[PET-MAD-S 1.6 (machine-learned potential)] CsPbH [P21/m]: wavenumber of the lowest-lying optical phonon at the Brillouin zone centre (negative if imaginary) = 46.07 cm-1
[PBEsol] Ta4Ag [I4/m]: wavenumber of the lowest-lying optical phonon at the Brillouin zone centre (negative if imaginary) = 102.6 cm-1
[SevenNet-0 (machine-learned potential)] La4TiTeSe2 [I4/mmm]: wavenumber of the lowest-lying optical phonon at the Brillouin zone centre (negative if imaginary) = -27.43 cm-1
[PET-MAD-S 1.6+D3(BJ) (machine-learned potential)] potassium hexaiodotellurate(IV) [R-3]: wavenumber of the lowest-lying optical phonon at the Brillouin zone centre (negative if imaginary) = 22.72 cm-1
[MACE-MPA-0 (machine-learned potential)] Au2ZnSnS4 [P-42c]: wavenumber of the lowest-lying optical phonon at the Brillouin zone centre (negative if imaginary) = -31.24 cm-1
[r²SCAN] Nb5In3 [Cmmm]: wavenumber of the lowest-lying optical phonon at the Brillouin zone centre (negative if imaginary) = 107.2 cm-1
[SevenNet-0 (machine-learned potential)] RhAg3Cu4 [P2/m]: wavenumber of the lowest-lying optical phonon at the Brillouin zone centre (negative if imaginary) = 46.28 cm-1
[MACE-MPA-0 (machine-learned potential)] Eu3SnSeTe3 [R3m]: wavenumber of the lowest-lying optical phonon at the Brillouin zone centre (negative if imaginary) = 35.36 cm-1
[PET-MAD-S 1.6 (machine-learned potential)] NbSi6C3Ge4 [R3m]: wavenumber of the lowest-lying optical phonon at the Brillouin zone centre (negative if imaginary) = 40.09 cm-1
[rVV10] IrSnTe4 [P2/m]: wavenumber of the lowest-lying optical phonon at the Brillouin zone centre (negative if imaginary) = 65.24 cm-1
[PBEsol] CdHfPd2 [Fm-3m]: wavenumber of the lowest-lying optical phonon at the Brillouin zone centre (negative if imaginary) = 111.6 cm-1
[MACE-MPA-0 (machine-learned potential)] Rh3Cu2 [R-3m]: wavenumber of the lowest-lying optical phonon at the Brillouin zone centre (negative if imaginary) = 73.19 cm-1
[PET-OMAD-S (machine-learned potential)] Ga6AlAsSb6 [R3m]: wavenumber of the lowest-lying optical phonon at the Brillouin zone centre (negative if imaginary) = 25.52 cm-1
[SevenNet-0 (machine-learned potential)] NbFe2Si [Fm-3m]: wavenumber of the lowest-lying optical phonon at the Brillouin zone centre (negative if imaginary) = 136.9 cm-1
[PBEsol] Pt2Cu7 [P-31m]: wavenumber of the lowest-lying optical phonon at the Brillouin zone centre (negative if imaginary) = 83.38 cm-1
[SevenNet-0+D3(BJ) (machine-learned potential)] ordered Mg0.2Hg0.8S [P63mc]: wavenumber of the lowest-lying optical phonon at the Brillouin zone centre (negative if imaginary) = 10.72 cm-1
[PET-OMat-S (machine-learned potential)] CoPdAuAgSn4 [Cm]: wavenumber of the lowest-lying optical phonon at the Brillouin zone centre (negative if imaginary) = 53.38 cm-1
[PET-OMat-S (machine-learned potential)] CoCu [P-3m1]: wavenumber of the lowest-lying optical phonon at the Brillouin zone centre (negative if imaginary) = 60.82 cm-1
[r²SCAN] Ce2FeNiN [P4/mmm]: wavenumber of the lowest-lying optical phonon at the Brillouin zone centre (negative if imaginary) = -70.08 cm-1
[PET-OMat-S (machine-learned potential)] ZnSn2HgSe4 [P2/m]: wavenumber of the lowest-lying optical phonon at the Brillouin zone centre (negative if imaginary) = -63.37 cm-1
[HISS] GdPt3Ge [P4mm]: wavenumber of the lowest-lying optical phonon at the Brillouin zone centre (negative if imaginary) = 71.88 cm-1
[PBEsol] BaSrTi2O6 [P4mm], +1.6% biaxial strain in the (001) plane: wavenumber of the lowest-lying optical phonon at the Brillouin zone centre (negative if imaginary) = -199.3 cm-1, direction-averaged optical dielectric constant = 6.538, directionally averaged long-wavelength refractive index = 2.557 [experimental value: Ba0.5Sr0.5TiO3 (alloy, Pm-3m): electronic permittivity = 5.37 (298 K, square of refractive index, film deposited at 0% OMR, refractive index squared), refractive index = 2.45 (film, at 470 nm, 298 K)]
[B1WC] Ba2CN2H2 [P-3m1]: wavenumber of the lowest-lying optical phonon at the Brillouin zone centre (negative if imaginary) = 48.61 cm-1
[r2SCAN+D3(BJ)] carbon bisulfide [Cmce], under an applied pressure of 1 GPa: wavenumber of the lowest-lying optical phonon at the Brillouin zone centre (negative if imaginary) = 51.58 cm-1